beta-Si3N4 in P63/m, C on Si's site next to O on N's site, charge 0, spin 1/2, on the N site with 3 Si at a mean 1.73 Å, about Cs symmetry, nucleus: N with 1 C at 1.44 Å and 2 Si at 1.77 Å, 1.44 Å from the atom with the most spin; PBEsol on HSE06 geometries; isotropic ¹⁴N hyperfine coupling a: -3.12 MHz; axial ¹⁴N hyperfine coupling b (A∥ = a + 2b): 3.68 MHz; net spin on the atom (in its Voronoi cell): 0.077 electrons
wurtzite gallium mononitride, copper replacing gallium, charge -1, spin 1/2, about Cs symmetry, nucleus: N with 3 Ga at 1.90 to 1.92 Å and 1 Cu at 2.04 Å, 2.04 Å from the atom with the most spin, mean of 2 alike; r2SCAN on HSE06 geometries (remark: in a test radical the isotropic part was over 25% off the all-electron value); isotropic ¹⁴N hyperfine coupling a: 5.33 MHz; axial ¹⁴N hyperfine coupling b (A∥ = a + 2b): 2.57 MHz